{"compound": "single Re atom on unsupported graphene with a six-carbon hole (one ring) functionalized with H, one per rim atom on all 6 rim atoms", "method": "HSE06+rVV10 on r²SCAN+rVV10 geometries", "remark": "the same calculation in r2SCAN+rVV10 missed its lab check; a second code binds it more weakly; a lower state that displaces an atom of the sheet isn't counted", "binding energy (at its deepest site, against the free atom, positive if bound) [eV]": 0.55}
{"compound": "reaction MoO2Br2(g) + 1/2 chd(g) → Mo(s) + 1/3 C6H6(g) + CO2(g) + 2 HBr(g)", "system": "chd: 1,3-cyclohexadiene", "method": "r²SCAN+rVV10//rev-vdW-DF2", "remark": "this method missed its lab check, putting depositions too far uphill", "electronic reaction energy [eV]": 1.51, "reaction free energy with each gas at 1 bar (200 °C) [eV]": 0.24, "reaction free energy with each gas at 1 bar (300 °C) [eV]": 0.01, "reaction free energy with each gas at 1 bar (400 °C) [eV]": -0.21}
{"compound": "interstitial O in amorphous InGaZnO4 of low density (4.75 g/cm³)", "system": "at a site where it rests at charge 0 as a peroxide ion, with O bonded to In at 2.17 Å, In at 2.25 Å, and O bonded to Zn at 2.09 Å, In at 2.16 Å", "method": "DFT-HSE06", "remark": "a learned potential made the glass; not checked against measurements, and a related check on crystals missed; the RPA puts such levels lower in energy; one site in one model; includes a lasting rearrangement of the glass", "transition level below conduction band (0/-2) [eV]": 0.99}
{"compound": "α-cristobalite SiO2(101) surface with 4.9 single silanol groups per nm²", "system": "band of the O-H stretch of weakly hydrogen-bonded OH bonded to Si (the lower in wavenumber of 2 such; one mode per cell) at the reacting site after the step Hf-O-H* + ZrCl4 → Hf-O-ZrCl3* + HCl (earlier: HfCl4 binds at O-H and loses Cl as HCl, then H2O replaces the grafted group's Cl with OH, releasing HCl (three times)), cell area 1.6 nm²", "method": "r²SCAN+rVV10", "remark": "not checked against measurements; the product may have lower forms", "infrared intensity (per cell, field normal to the surface) [km/mol]": 170}
{"compound": "amorphous In-Ga oxide (In:Ga = 1:2)", "system": "In atom (neighbours O at 1.99, 2.07, 2.13 and 2.27 Å; nearest metal Ga at 3.00 Å; 2.29 Å from the defect) at an O vacancy (charge +1; the missing O was bonded to 4 In; nearest metals In at 2.2 Å, In at 2.3 Å, In at 2.3 Å, Ga at 3.3 Å and Ga at 3.6 Å)", "method": "LAK on r²SCAN geometries", "remark": "not checked against measurements; a learned potential made the glass; it may ionize in a larger cell; the isotropic part lacks core polarization; this form is never the stable one in HSE06", "isotropic ¹¹⁵In hyperfine coupling [MHz]": 1156, "principal ¹¹⁵In hyperfine value (smallest in size) [MHz]": 1121, "principal ¹¹⁵In hyperfine value (middle in size) [MHz]": 1126, "principal ¹¹⁵In hyperfine value (largest in size) [MHz]": 1221}
{"compound": "clean NiSi(010) (Pnma setting, b the shortest axis)", "system": "surface Si atom (bonded to 4 Ni and Si, and to N of the adsorbate; level with the adsorbate-free surface's top heavy atom) beside reacted trisilylamine (split into H7NSi3 (on Ni and Si), H (on Si) and H (on Ni)), adsorbate coverage of 0.89 per nm²", "method": "r²SCAN+rVV10", "remark": "the thin slab distorts; the surface is metastable, as it has a lower form; other products may be lower", "shortest bond length Si-Ni [Å]": 2.26, "longest bond length Si-Ni [Å]": 2.38, "bond length Si-Si [Å]": 2.49, "bond length Si-N (to the adsorbate) [Å]": 1.88}
{"compound": "CHCHC on the Sc/Si-terminated ScSi(010) surface (c < a < b setting)", "method": "optB88-vdW//rev-vdW-DF2", "remark": "the same calculation in rev-vdW-DF2 missed its lab check", "formation energy (against CH4(g) and H2(g)) [eV]": 3.30}
{"compound": "Ca-V co-doped wurtzite AlN with 8.33% Ca and 4.17% V on the cation sites", "system": "relaxed lattice parameters and positions (zero stress), one Al42Ca4V2N48 SQS, no configurational averaging", "method": "r²SCAN+rVV10", "longitudinal sound speed along c at open circuit [km/s]": 10.09}